First-principles data

We ran vdW-DF2 on a neutral C vacancy in Ti2CN [R-3m] (28-atom cell) and found that its average DOS within approximately ±0.4 eV of the Fermi level is 0.328 states/eV per atom.
When TaSeTe [P-6m2, #187] is calculated with DFT (r2SCAN) (remark: doubtful), the average DOS within approximately ±0.4 eV of the Fermi level is 0.720 states/eV per atom.
When a neutral vacant tin site (site 1 of 2) in AgCu5Sn2 [Pmm2, #25] (supercell of 32 atoms) is calculated with DFT-PBEsol, the average DOS within approximately ±0.4 eV of the Fermi level is 0.283 states/eV per atom.
When a substitutional aluminum impurity at the gallium site in Li3Ga2 [R-3m, #166] (1/14 substitution) is calculated with DFT-PBE, the average DOS within approximately ±0.4 eV of the Fermi level is 0.179 states/eV per atom.